## HfSbS₄ [C2/m], sheet, 2 monolayers
r2SCAN+D3(BJ) results
cleavage energy: 0.33 J/m2

## ScGaAlN₃ [P6₃mc], phosphorus replacing nitrogen (next to 3 Al and 1 Sc), 1 out of 18
r2SCAN+D3(BJ) results
substitution energy: 1.79 eV